1. Zn substituting for Si at the Σ11 (113)[1-10] symmetric tilt grain boundary in fluorite CoSi2, 1.07 solute atoms per nm²: r2SCAN shortest Zn-Co distance 2.46 Å, shortest Zn-Si distance 2.51 Å, expansion normal to the boundary, relative to the clean one 0.02 Å